At the rev-vdW-DF2 level, the band of the Si-O stretch of O bonded to Hf and Si (mixed with the symmetric Hf-O stretch of O bonded to Hf and Si; the higher in wavenumber of 2 such; one mode per cell) at the reacting site after the step O-H* + O-HfBr3* → (O)2HfBr2* + HBr (earlier: HfBr4 binds at O-H and loses Br as HBr) on OH-terminated amorphous SiO<sub>2</sub> (4.1 OH nm⁻²) (1.5 nm² cell) (remark: one small patch, and a learned potential made the glass; the product may have lower forms) shows an average interatomic distance in the bonds that stretch of 1.630 angstrom.

At the DFT-r2SCAN level, the Ge–Zn complex (GeAl–ZnAl) in AlN (in its lowest form at each charge) (remark: not checked against measurements) shows a ΔV<sub>rel</sub> (q = +1, E<sub>F</sub> = E<sub>V</sub>) of 4.0 Å^3, a trace of the relaxation volume tensor for q = +1, E<sub>F</sub> at the CBM of 10.7 Å^3, a rate of change of the formation energy with equibiaxial tensile strain in (001), charge +1, Fermi level at the top of the valence band of -26 meV/%, a strain sensitivity of the defect formation energy under [100] uniaxial tensile stress, signed minimum over orientations (q = +1, Fermi level at VBM) of -11 meV/% and a max ∂E<sub>form</sub>/∂ε for [100] uniaxial stress, tension positive, maximum taken over orientations, charge state q = +1, ε<sub>F</sub> = VBM of -7 meV/%.

At the DFT-r2SCAN level, a Zn atom (bonded to 4 O; 2.62 Å from the defect) at interstitial H (charge -1; as a hydroxyl; nearest metals Zn at 2.6 Å, Zn at 2.6 Å, Zn at 2.6 Å, Ga at 2.7 Å and Zn at 2.7 Å) in amorphous In-Ga-Zn oxide (In:Ga:Zn = 1:3:6) (remark: not checked against measurements; a learned potential made the glass; metals trap two of the electrons, and in HSE06 such forms are almost never as stable as charge +1; includes a lasting rearrangement of the glass; without the cell's charged background, about 0.2 eV higher per unit of positive charge; with the core hole its sign may differ) shows an initial-state Zn 1s binding energy relative to the average for zinc in the defect-free film of 0.12 eV and an initial-state chemical shift of the Zn 1s XPS binding energy from the same atom's defect-free value of 0.14 eV.

At the DFT-r2SCAN level, the O atom (of those within 4 Å) whose 1s level changes most at an O vacancy (charge +2) in non-crystalline In-Zn oxide of metal composition In:Zn = 1:3 (remark: such values missed their lab check; a learned potential made the glass; some sites include a lasting rearrangement of the glass) shows a mean abs(C_Q) of ¹⁷O over 8 sites coordinated by 4 Zn of 3.01 MHz.

At the r2SCAN+rVV10 level, the reaction S-S + HCl → S-Cl + H-S of one molecule with one S-S bond in GeS<sub>2</sub> (amorphous) (lowest found in a search over such bonds) (remark: barely checked against measurements; a learned potential made the glass; probably about 0.2 eV too low, to judge by coupled cluster on molecules; the molecule may have easier ways to react; a higher saddle may lie on the way) shows a relative TS energy ΔE<sub>TS</sub> (w.r.t. the gas-phase reactant and guest-free glass) of 1.07 eV.

According to DFT-r2SCAN, an O atom (bonded to 2 In and 1 Ga at 1.82 to 2.20 Å) in amorphous In-Ga-Zn-O (In:Ga:Zn = 3:2:1) (defect-free, quenched sample 5) (remark: such values missed their lab check; a learned potential made the glass; the sign means little, as η is near 1) has a ¹⁷O quadrupole coupling constant (C_Q) of 4.22 MHz and an EFG asymmetry parameter η of 0.90.

At the PBEsol on HSE06 geometries level, La on Hf's site next to interstitial Li in monoclinic HfO2 in P21/c (charge +1, spin 1/2, about C1 symmetry, nucleus: Hf with 7 O at 2.03 to 2.73 Å and 1 Li at 2.58 Å, 2.73 Å from the atom with the most spin) shows a net unpaired spin inside the atomic Voronoi polyhedron of -0.008 electrons.

According to ωB97M-V//r2SCAN+rVV10, the etch step SOCl2(g) → 2 Cl (each on 1 W) + SO (on 1 O) (SOCl2 breaking its S-Cl bond) on unmodified (001) face of monoclinic-phase WO<sub>3</sub> (1.08 nm² cell) (remark: not checked against measurements) has an activation energy from the adsorbed state of 0.74 eV, a transition state energy with respect to the separated reactants of 0.08 eV, a backward reaction barrier of 0.53 eV and a maximum energy climb along the reaction path, from any state to a later one of 0.74 eV.

At the optB88-vdW//rev-vdW-DF2 level, the reaction CH3OH* → CH3O* + H* on Ir(111) precovered with 3.9 CO per nm² (1.03 nm² cell) (remark: the same calculation in rev-vdW-DF2 missed its lab check on clean surfaces' barriers) shows an activation energy from the adsorbed reactant of 0.77 eV, a reverse activation barrier from the separately adsorbed products of 0.47 eV and a change in apparent activation energy relative to the clean surface, both measured from the gas phase of 0.15 eV.

At the HISS level, an interfacial N dangling bond backed by three Ga, with F added, in SiO<sub>2</sub> on the polar faces of Al<sub>0.25</sub>Ga<sub>0.75</sub>N (1.1 Å into the Al0.25Ga0.75N from interface 2, the N face, (000-1), of Al0.25Ga0.75N against SiO2) (remark: one site in one model; the defect moves or rebonds away from this site; the site was built around H, so may be tight; a lower structure may be missing; the passivant also bonds to other atoms; not checked against measurements) shows a detachment energy of fluorine as a free atom, with the charge state staying at +1 of -0.49 eV and an E<sub>b</sub> vs. free F atom (E<sub>F</sub> = E<sub>V</sub> of Al<sub>0.25</sub>Ga<sub>0.75</sub>N, positive when bound) of -0.49 eV.

At the DFT-r2SCAN level, an extra tungsten atom in a borosilicate glass with four B to 15 Si atoms (charge 0, mean over cells) (remark: the glass is a bond-switching model; a saddle is unconfirmed) shows a Bader charge of W at the migration saddle point of 0.74 e, a transition-state total magnetic moment for migration of 1 μ_B, a nearest-neighbor distance of W at the transition state of migration of 1.98 angstrom and a network deformation energy of the glass in the activated state of the diffusion hop of 8.07 eV.

According to rev-vdW-DF2, NH<sub>3</sub>* → NH<sub>2</sub>* + H* on Ru(0001) precovered with 5.9 C<sub>2</sub>H<sub>5</sub>/nm² (1.02 nm² cell) (remark: this method missed its lab check on clean surfaces' barriers) has an activation energy from the adsorbed reactant of 1.19 eV, a reverse activation barrier from the separately adsorbed products of 1.32 eV, an apparent activation energy relative to the gas-phase reactant of 0.70 eV and a change in apparent activation energy relative to the clean surface, both measured from the gas phase of 0.67 eV.

At the ωB97M-V/SMD//B3LYP-D4 level, the intermediate in the aqueous cleavage of the Si-O bond of Si(OSiH3)2(O⁻)-OSiH3 (a cluster model of SiO2 in an alkali) by water (3 further explicit waters, in pure water, associative path; at this point: adduct) shows a Si–O(leaving group) Wiberg bond index of 0.52, an IAO charge on the central Si atom of 1.84 e and an IAO charge on the leaving O of -1.02 e.

According to DFT-r2SCAN, an H atom (of a hydroxyl; nearest O at 1.000 and 2.70 Å; its O has Zn at 2.03 Å (which has 4 O), In at 2.17 Å (6 O), In at 2.40 Å (6 O); H at 1.49 Å) at two interstitial H from a split H2 (charge 0; as one H on metal and a hydroxyl; the metals nearest to either H are Zn at 1.6 Å, Zn at 2.4 Å, In at 2.5 Å, Zn at 2.6 Å and In at 2.7 Å) in non-crystalline In-Zn oxide of metal composition In:Zn = 2:1 (remark: such values missed their lab check, which had only other elements; a learned potential made the glass) has a ²H quadrupole coupling constant C_Q of 0.203 MHz and an EFG asymmetry parameter η of 0.04.

At the r2SCAN+rVV10 level, polar o-HfO<sub>2</sub> with 12.5% of the cations replaced by Sc and 3.12% of the O sites left vacant as compensation ((111) film at 0% biaxial strain, one quasi-random Hf28Sc4O62 cell, uniform polarization reversal through the tetragonal structure) (remark: the tetragonal structure is distorted) shows a mean anion shift relative to the cation sublattice of 0.471 angstrom and a path-averaged dynamical charge of the anion of -1.95 e.

At the DFT-r2SCAN level, a Ga atom (bonded to 4 O; 3.98 Å from the defect) at an O vacancy holding one H (charge -1; as H on metal; the missing O was bonded to 3 Ga; nearest metals Ga at 1.7 Å, Ga at 1.8 Å, Ga at 2.2 Å, Zn at 2.9 Å and Ga at 3.1 Å) in non-crystalline Ga-Zn oxide of metal composition Ga:Zn = 2:1 (remark: such values missed their lab check; a learned potential made the glass; metals trap two of the electrons) shows a ⁷¹Ga quadrupolar coupling constant C_Q of 15.3 MHz and an EFG asymmetry parameter η of 0.55.

At the G0W0@ωB97X-D3(BJ)//ωB97X-D3(BJ) level, gaseous GeMeEt (name: ethyl(methyl)germanium) (remark: not checked against measurements) shows a binding energy of the occupied level numbered 8 from the HOMO, degenerate sets counted once of 20.2 eV, a binding energy of the occupied level numbered 9 from the HOMO, degenerate sets counted once of 22.2 eV and a binding energy of the occupied level numbered 10 from the HOMO, degenerate sets counted once of 24.0 eV.

According to LAK + Landauer transport, Si at the Σ9 (114)[1-10] symmetric tilt grain boundary in bcc W (substituting for W, 4.69 solute atoms per nm²) (remark: the same calculation in r2SCAN missed its lab check on pure metals' clean boundaries; may not be converged) has a change in specific resistance relative to the clean grain boundary of 0.98 fΩ m², a resistance–area product (RA) of 2.53 fΩ m², a ⟨R⟩, average electron reflection probability of 65.9 % and a specific Landauer conductance (per unit area) of 0.2608 ×10¹⁵ S/m².

At the rev-vdW-DF2 level, cyclic surface species [CH<sub>2</sub>CH<sub>2</sub>CH<sub>2</sub>CH<sub>2</sub>CH<sub>2</sub>] on the Al termination of NiAl(100) shows a ΔE<sub>ZPE</sub>,ads of -0.03 eV, a net adsorbate charge (Bader partitioning of the electron density) of -0.12 e, an adsorption-induced work function change at a coverage of one adsorbate per 1.0 nm² of -0.40 eV and a highest adsorbate normal-mode frequency (harmonic approximation) of 2993 cm^-1.

At the rev-vdW-DF2 level, SiH<sub>3</sub>CH<sub>3</sub>* → SiH<sub>2</sub>CH<sub>3</sub>* + H* on Co/Si-terminated CoSi(100) with 3.4 preadsorbed CO per nm² (1.17 nm² cell) shows a Si-H bond length in the transition state (breaking bond) of 2.53 angstrom, a rigid-slab imaginary frequency at the first-order saddle point, given as a positive number of 332 cm^-1, a net Bader charge on the adsorbate in the activated complex of -0.16 e and a ΔZPE‡ (forward) of -0.07 eV.

According to ωB97X-D3(BJ), the reactant complex of the gas-phase abstraction Ir(Me-amd)(CO)2 + H → Ir(CH3NC(CH2)NCH3)(CO)2 + H2 (doublet; Me-amd: N,N'-dimethylacetamidinate) has an entropy change from the isolated reactants at 298 K and 1 bar of -100.8 J/(mol K), a d(Ir–H) of the additional bond between the reactants of 1.63 angstrom, a Mayer bond order of the additional Ir–H bond between the two reactants of 0.86, a Hirshfeld fragment charge (first reactant) of 0.07 e and an excess of spin-up over spin-down electrons on the first reactant's atoms of 0.86.

According to DFT-HSE06, Li on Zn's site next to W on In's site in InGaZnO4 in P2/m (Ga and Zn ordered in rows, charge +1, spin 1/2, on the In site with 6 O at a mean 2.19 Å, about C1 symmetry, nucleus: W with 6 O at 1.85 to 2.08 Å, part of the defect and with the most spin) (remark: transition-metal guests' couplings missed their lab check; sensitive to the k-mesh; much of the isotropic part may be the PAW potential's error; the PAW potential made test molecules' isotropic parts too large; the orbital term is left out, and may be large; the isotropic part lacks core polarization; in a test radical the isotropic part was over 25% off the all-electron value) has a ¹⁸³W isotropic hyperfine coupling constant of -90.0 MHz.

According to PBE0-D3(BJ)//ωB97X-D3(BJ), the gas-phase dissociative ionization e⁻ + NbCl4(NHtBu) → NbCl4 + NHtBu⁺ (rearranged) + 2 e⁻ (remark: not checked against measurements) has a 0 K thermochemical threshold energy of 7.54 eV.

At the r2SCAN+rVV10 level, a Sn atom (bonded to 4 Cl, and to O of the surface) of intact adsorbed SnCl4 on Si(100)-(2×1), with one OH and one H on each dimer, and every OH on the same side of the row (coverage 0.85 per nm²) (remark: the surface is metastable, as it has a lower form; at best metastable, as a reacted form is lower) shows a shortest Sn–Cl bond length of 2.33 angstrom, a longest Sn–Cl bond length of 2.35 angstrom, an interatomic distance of the Sn-O bond (adsorbate to substrate) of 2.26 angstrom and a height above the topmost non-hydrogen atom of the adsorbate-free surface of 1.8 angstrom.

At the DD-r2SCAN level, S on Ge's site next to Sn on Ge's site in diamond-cubic Ge in Fd-3m (in its lowest form at each charge) shows a ΔV<sub>rel</sub> (q = +2, E<sub>F</sub> = E<sub>V</sub>) of 14.5 Å^3, a trace of the relaxation volume tensor for q = +2, E<sub>F</sub> at the CBM of 30.0 Å^3, a rate of change of the formation energy with equibiaxial tensile strain in (001), charge +2, Fermi level at the top of the valence band of -87 meV/%, a strain sensitivity of the defect formation energy under [110] uniaxial tensile stress, signed minimum over orientations (q = +2, Fermi level at VBM) of -47 meV/% and a max ∂E<sub>form</sub>/∂ε for [110] uniaxial stress, tension positive, maximum taken over orientations, charge state q = +2, ε<sub>F</sub> = VBM of -39 meV/%.

According to G0W0@ωB97X-D3(BJ)//ωB97X-D3(BJ), gaseous Nb(vinyl)Cl4 (name: tetrachloro(vinyl)niobium) (remark: not checked against measurements) has a binding energy of the occupied level numbered 1 from the HOMO, degenerate sets counted once of 10.4 eV, a binding energy of the occupied level numbered 2 from the HOMO, degenerate sets counted once of 10.9 eV, a binding energy of the occupied level numbered 3 from the HOMO, degenerate sets counted once of 11.3 eV, a binding energy of the occupied level numbered 4 from the HOMO, degenerate sets counted once of 11.6 eV, a binding energy of the occupied level numbered 5 from the HOMO, degenerate sets counted once of 11.9 eV and a binding energy of the occupied level numbered 6 from the HOMO, degenerate sets counted once of 12.6 eV.

According to HSE06 on r2SCAN geometries, an extra Au atom in organosilicate glass (SiCOH) whose bridges are one-quarter CH<sub>2</sub> (charge -1, Fermi level at mid-gap, mean over cells' lowest sites) (remark: not checked against measurements; the glass is a bond-switching model) has an insertion energy relative to an isolated Au atom of -0.10 eV.

At the ωB97M-V/SMD//B3LYP-D4 level, the second transition state for Si-N bond cleavage in the silicon nitride cluster model SiF<sub>3</sub>-NHSi(NH<sub>2</sub>)<sub>3</sub> by H<sub>3</sub>PO<sub>4</sub> in water (3 further explicit waters, etchant at 1 mol/L, associative path; at this point: 2 H transfers) shows a Si–N(leaving group) Wiberg bond index of 0.60, an IAO charge on the central Si atom of 1.98 e and an IAO charge on the leaving N of -1.08 e.

According to RPBE on rescaled rev-vdW-DF2 geometries, substitutional Nb at the Mo site 4.6 Å below the Si-terminated (10-11) surface of hexagonal MoSi<sub>2</sub> (remark: the same calculation in rev-vdW-DF2 missed its lab check on pure metals) has a substitutional formation energy E<sub>form</sub> (Nb supplied by solid niobium, Mo removed to solid molybdenum) of -0.15 eV.

At the rev-vdW-DF2//r2SCAN+rVV10 level, the reaction Al* + 3 F* + 3 HNMe2(g) → Al vacancy + Al(NMe2)3(g) + 3 HF(g) at a top Al atom (originally bonded to 5 F) on (11-20)-oriented α-AlF<sub>3</sub> (1.39 nm² cell) (remark: r2SCAN+rVV10 missed its lab check on which materials etch) shows an overall reaction energy per removed atom of 6.54 eV.

According to r2SCAN+rVV10, 22.4 F/nm² adsorbed on the initially bare 4H-SiC (11-20) surface (1.07 nm² cell) (remark: a rebuilt layer, which a real surface needn't reach) has a n<sub>bb</sub>,broken per simulation cell of 18.

According to LAK with a full core hole on r2SCAN geometries, an O atom (neighbours Ga at 1.81 Å (which has 4 O), Zn at 1.91 Å (4 O), Zn at 1.96 Å (4 O); 2.28 Å from the defect) at an O vacancy (charge +2; the missing O was bonded to 2 Ga and 1 Zn; nearest metals Ga at 2.0 Å, Ga at 2.1 Å, Zn at 2.1 Å, Ga at 2.2 Å and Ga at 3.2 Å) in non-crystalline Ga-Zn oxide of metal composition Ga:Zn = 1:1 (remark: such values missed their lab check; a learned potential made the glass; includes a lasting rearrangement of the glass) has an O K-edge onset energy relative to that of the same atom in the defect-free cell of -1.04 eV and a shift in the center of gravity of the O K-edge absorption relative to the same atom without the defect of 0.07 eV.